When Si_{Hf}-H_{i} in monoclinic HfO2 (M_tot = 0 μ_B at q = +1, M_tot = 1 μ_B at q = 0) is calculated with HSE06 hybrid DFT (remark: one charge is never the lowest (negative U); such values missed their lab check), the relaxation energy (charge +1, from the geometry of charge 0) is 2.96 eV.

We ran HSE06 hybrid DFT on S on O's site next to interstitial Li in α-quartz SiO2 (space group P3221) (net spin 1 μB at charge 0 and 0 μB at charge -1) (remark: one charge is never the lowest (negative U); such values missed their lab check) and found that its relaxation energy (charge 0, from the geometry of charge -1) is 2.13 eV, its Huang Rhys factor (charge 0, from the geometry of charge -1) is 81, its effective phonon energy (charge 0, along the 0/-1 configuration coordinate) is 23 meV, its relaxation energy (charge -1, from the geometry of charge 0) is 1.87 eV, its Huang Rhys factor (charge -1, from the geometry of charge 0) is 63 and its effective phonon energy (charge -1, along the 0/-1 configuration coordinate) is 25 meV.